DFT results

With DFT (r2SCAN), we obtain for Ba2CaAu3Sn4 [P-4m2] a states at the Fermi level per eV per atom of its element (Ba 5d) of 0.33, a states at the Fermi level per eV per atom of its element (Ca 3d) of 0.35, a states at the Fermi level per eV per atom of its element (Au 5d) of 0.11, a states at the Fermi level per eV per atom of its element (Sn 5s) of 0.045 and a states at the Fermi level per eV per atom of its element (Sn 5p) of 0.60. Calculations on Pd3Zn2Si [Cmmm] with DFT (r2SCAN) yield a states at the Fermi level per eV per atom of its element (Pd 4d) of 0.23, a states at the Fermi level per eV per atom of its element (Zn 3d) of 0.007 and a states at the Fermi level per eV per atom of its element (Si 3p) of 0.39. With DFT (r2SCAN), we obtain for Ag₁₂GaMg₃ [P4/mmm] a states at the Fermi level per eV per atom of its element (Ag 4d) of 0.040, a states at the Fermi level per eV per atom of its element (Ga 4s) of 0.10 and a states at the Fermi level per eV per atom of its element (Ga 4p) of 0.64. With r2SCAN+rVV10, we obtain for La₂Pt₄Sr₃Zn₂ [P3̄m1] a states at the Fermi level per eV per atom of its element (Sr 4d) of 0.26, a states at the Fermi level per eV per atom of its element (La 5d) of 0.99, a states at the Fermi level per eV per atom of its element (La 4f) of 0.066, a states at the Fermi level per eV per atom of its element (Pt 5d) of 0.12 and a states at the Fermi level per eV per atom of its element (Zn 3d) of 0.006. With DFT (r2SCAN), we obtain for Cu₆GaSc₁₂ [Im3̄] a states at the Fermi level per eV per atom of its element (Sc 3d) of 0.56, a states at the Fermi level per eV per atom of its element (Cu 3d) of 0.072, a states at the Fermi level per eV per atom of its element (Ga 4s) of 0.010 and a states at the Fermi level per eV per atom of its element (Ga 4p) of 0.13. Calculations on Al₂NiRh [Pmma] with DFT (r2SCAN) yield a states at the Fermi level per eV per atom of its element (Ni 3d) of 0.67, a states at the Fermi level per eV per atom of its element (Rh 4d) of 0.39 and a states at the Fermi level per eV per atom of its element (Al 3p) of 0.22. Calculations on Al₂AsNi₈ [Immm] with DFT (r2SCAN) yield a states at the Fermi level per eV per atom of its element (Ni 3d) of 0.60, a states at the Fermi level per eV per atom of its element (Al 3p) of 0.28, a states at the Fermi level per eV per atom of its element (As 4s) of 0.028 and a states at the Fermi level per eV per atom of its element (As 4p) of 0.29. Calculations on Te₃Zr [Cmcm] with r2SCAN+rVV10 yield a states at the Fermi level per eV per atom of its element (Zr 4d) of 0.19, a states at the Fermi level per eV per atom of its element (Te 5s) of 0.013 and a states at the Fermi level per eV per atom of its element (Te 5p) of 0.28.